Calculations on an orthorhombic Ta2O5(010) slab (space group Cmmm, no. 65) (slab thickness = 19.7 Å) with PBE yield a computed Eg of 1.0 eV. When bulk Ta2O5 (phase not stated) is measured, the band gap is 3.9 eV.